{"formula": "(111) face of bare silver", "case": "ordered monolayer of the carboxylic acid C7H5F9O2 (R-COOH → RCOO* + ½ H2, R = 1H,1H,2H,2H-perfluorohexyl), 3.47 molecules/nm², 1 per cell", "xc": "rev-vdW-DF2", "remark": "this kind of calculation missed its lab check", "monolayer thickness (from the uncoated surface's top atom to the molecules', not counting H) [Å]": 9.8}
{"formula": "pristine (1̄11) facet of monoclinic-phase ZrO₂", "case": "ordered monolayer of the phosphonic acid C11H25O4P (R-PO(OH)2 → RPO3H* + H*, R = 11-hydroxyundecyl, H* on a surface anion), 4.51 molecules/nm², 2 per cell", "xc": "rev-vdW-DF2", "remark": "this kind of calculation missed its lab check; a proton has passed between the heads, so the equation gives their average form", "monolayer thickness (from the uncoated surface's top atom to the molecules', not counting H) [Å]": 14.6}
{"formula": "clean NiAl(110) surface", "case": "ordered monolayer of the amine C12H27N (R-NH2 → RNH2*, R = dodecyl), 3.46 molecules/nm², 2 per cell", "xc": "rev-vdW-DF2", "remark": "this kind of calculation missed its lab check", "monolayer thickness (from the uncoated surface's top atom to the molecules', not counting H) [Å]": 11.1}
{"formula": "unpassivated (010) face of β-Ga₂O₃", "case": "ordered monolayer of the thiol C4H10S (R-SH → RS* + H*, R = butyl, H* on a surface anion), 4.37 molecules/nm², 3 per cell", "xc": "rev-vdW-DF2", "remark": "this kind of calculation missed its lab check", "monolayer thickness (from the uncoated surface's top atom to the molecules', not counting H) [Å]": 5.9}
{"formula": "bare wurtzite ZnO(10-10)", "case": "ordered monolayer of the thiol C12H23F3S (R-SH → RS* + H*, R = 12,12,12-trifluorododecyl, H* on a surface anion), 2.39 molecules per nm², 2 per cell", "xc": "rev-vdW-DF2", "remark": "this kind of calculation missed its lab check", "monolayer thickness (from the uncoated surface's top atom to the molecules', not counting H) [Å]": 9.9}
{"formula": "(111) face of bare rhodium", "case": "ordered monolayer of the phosphonic acid C4H11O3P (R-PO(OH)2 → RPO3H* + ½ H2, R = butyl), 4.02 molecules/nm², 1 per cell", "xc": "rev-vdW-DF2", "remark": "this kind of calculation missed its lab check", "monolayer thickness (from the uncoated surface's top atom to the molecules', not counting H) [Å]": 6.3}
{"formula": "clean RuO₂(110) surface", "case": "ordered monolayer of the sulfonic acid C4H10O3S (R-SO3H → RSO3* + H*, R = butyl, H* on a surface anion), 3.4 molecules/nm², 2 per cell", "xc": "rev-vdW-DF2", "remark": "this kind of calculation missed its lab check; r2SCAN+rVV10's magnetism here may be an artefact; without spin, though the layer may be magnetic", "monolayer thickness (from the uncoated surface's top atom to the molecules', not counting H) [Å]": 5.6}
{"formula": "bare Cu(100)", "case": "ordered monolayer of the alcohol C12H26O (R-OH → RO* + ½ H2, R = dodecyl), 3.94 molecules per nm², 1 per cell", "xc": "rev-vdW-DF2", "remark": "this kind of calculation missed its lab check", "monolayer thickness (from the uncoated surface's top atom to the molecules', not counting H) [Å]": 11.8}
{"formula": "(0001) face of bare cobalt", "case": "ordered monolayer of the phosphonic acid C11H26NO3P (R-PO(OH)2 → RPO3H* + ½ H2, R = 11-aminoundecyl), 3.17 molecules/nm², 1 per cell", "xc": "rev-vdW-DF2", "remark": "this kind of calculation missed its lab check", "monolayer thickness (from the uncoated surface's top atom to the molecules', not counting H) [Å]": 11.0}
{"formula": "(111) face of bare iridium", "case": "ordered monolayer of the thiol C6H6S (R-SH → RS* + ½ H2, R = phenyl), 4.49 molecules/nm², 2 per cell", "xc": "rev-vdW-DF2", "remark": "this kind of calculation missed its lab check", "monolayer thickness (from the uncoated surface's top atom to the molecules', not counting H) [Å]": 5.7}
{"formula": "bare anatase TiO2(101)", "case": "ordered monolayer of the phosphonic acid C11H26NO3P (R-PO(OH)2 → RPO3H* + H*, R = 11-aminoundecyl, H* on a surface anion), 2.58 molecules per nm², 1 per cell", "xc": "rev-vdW-DF2", "remark": "this kind of calculation missed its lab check", "monolayer thickness (from the uncoated surface's top atom to the molecules', not counting H) [Å]": 9.0}
{"formula": "clean AlN(101̄0) surface", "case": "ordered monolayer of the amine C4H11N (R-NH2 → RNH2*, R = butyl), 2.59 molecules/nm², 2 per cell", "xc": "rev-vdW-DF2", "remark": "this kind of calculation missed its lab check; protons moved, so the layer isn't quite the equation's product", "monolayer thickness (from the uncoated surface's top atom to the molecules', not counting H) [Å]": 3.3}
{"formula": "bare RuAl(110)", "case": "ordered monolayer of the sulfonic acid C4H10O3S (R-SO3H → RSO3* + ½ H2, R = butyl), 3.99 molecules per nm², 1 per cell", "xc": "rev-vdW-DF2", "remark": "this kind of calculation missed its lab check; r2SCAN+rVV10's magnetism here may be an artefact", "monolayer thickness (from the uncoated surface's top atom to the molecules', not counting H) [Å]": 7.2}
{"formula": "bare GaN(10-10)", "case": "ordered monolayer of the carboxylic acid C12H25NO2 (R-COOH → RCOO* + H*, R = 11-aminoundecyl, H* on a surface anion), 4.06 molecules per nm², 2 per cell", "xc": "rev-vdW-DF2", "remark": "this kind of calculation missed its lab check", "monolayer thickness (from the uncoated surface's top atom to the molecules', not counting H) [Å]": 13.6}
{"formula": "bare rutile GeO₂(110)", "case": "ordered monolayer of the sulfonic acid C12H26O3S (R-SO3H → RSO3* + H*, R = dodecyl, H* on a surface anion), 3.74 molecules/nm², 2 per cell", "xc": "rev-vdW-DF2", "remark": "this kind of calculation missed its lab check; sensitive to the slab's thickness", "monolayer thickness (from the uncoated surface's top atom to the molecules', not counting H) [Å]": 11.9}
{"formula": "(110) face of bare tantalum", "case": "ordered monolayer of the thiol C6HF5S (R-SH → RS* + ½ H2, R = pentafluorophenyl), 3.26 molecules/nm², 2 per cell", "xc": "rev-vdW-DF2", "remark": "this kind of calculation missed its lab check; a ring has leant over, and binds through its carbons", "monolayer thickness (from the uncoated surface's top atom to the molecules', not counting H) [Å]": 5.7}
{"formula": "(111) face of bare aluminum", "case": "ordered monolayer of the sulfonic acid C12H26O3S (R-SO3H → RSO3* + ½ H2, R = dodecyl), 3.63 molecules/nm², 1 per cell", "xc": "rev-vdW-DF2", "remark": "this kind of calculation missed its lab check", "monolayer thickness (from the uncoated surface's top atom to the molecules', not counting H) [Å]": 13.5}
{"formula": "bare tetragonal SrTiO3(001), SrO-ended", "case": "ordered monolayer of the carboxylic acid C11H5F17O2 (R-COOH → RCOO* + H*, R = 1H,1H,2H,2H-perfluorodecyl, H* on a surface anion), 2.2 molecules per nm², 2 per cell", "xc": "rev-vdW-DF2", "remark": "this kind of calculation missed its lab check", "monolayer thickness (from the uncoated surface's top atom to the molecules', not counting H) [Å]": 10.6}
{"formula": "clean TiN(100) surface", "case": "ordered monolayer of the amine C4H11N (R-NH2 → RNH2*, R = butyl), 3.2 molecules/nm², 2 per cell", "xc": "rev-vdW-DF2", "remark": "this kind of calculation missed its lab check", "monolayer thickness (from the uncoated surface's top atom to the molecules', not counting H) [Å]": 4.6}
{"formula": "α-quartz SiO2(0001) with 9.7 geminal silanols per nm²", "case": "ordered monolayer of the aminosilane C11H19NSi (O-H* + R-SiMe2(NMe2) → O-SiMe2R* + HNMe2, R = benzyl), 1.95 molecules per nm², 2 per cell", "xc": "rev-vdW-DF2", "remark": "this kind of calculation missed its lab check", "monolayer thickness (from the uncoated surface's top atom to the molecules', not counting H) [Å]": 5.8}
{"formula": "(111) face of bare nickel", "case": "ordered monolayer of the alcohol C4H10O (R-OH → RO* + ½ H2, R = butyl), 3.85 molecules/nm², 1 per cell", "xc": "rev-vdW-DF2", "remark": "this kind of calculation missed its lab check", "monolayer thickness (from the uncoated surface's top atom to the molecules', not counting H) [Å]": 4.6}
{"formula": "clean ZrN(100) surface", "case": "ordered monolayer of the phosphonic acid C12H27O3P (R-PO(OH)2 → RPO3H* + ½ H2, R = dodecyl), 3.18 molecules/nm², 1 per cell", "xc": "rev-vdW-DF2", "remark": "this kind of calculation missed its lab check", "monolayer thickness (from the uncoated surface's top atom to the molecules', not counting H) [Å]": 12.1}
{"formula": "uncovered (0001) surface of the hexagonal phase of La₂O₃", "case": "ordered monolayer of C6H6O (R-OH → RO* + H*, R = phenyl, H* on a surface anion), 3.74 molecules/nm², 2 per cell", "xc": "rev-vdW-DF2", "remark": "this kind of calculation missed its lab check; includes a rearrangement of the surface", "monolayer thickness (from the uncoated surface's top atom to the molecules', not counting H) [Å]": 4.6}
{"formula": "clean MgO(100) surface", "case": "ordered monolayer of the sulfonic acid C4H10O3S (R-SO3H → RSO3* + H*, R = butyl, H* on a surface anion), 4.55 molecules/nm², 2 per cell", "xc": "rev-vdW-DF2", "remark": "this kind of calculation missed its lab check", "monolayer thickness (from the uncoated surface's top atom to the molecules', not counting H) [Å]": 7.2}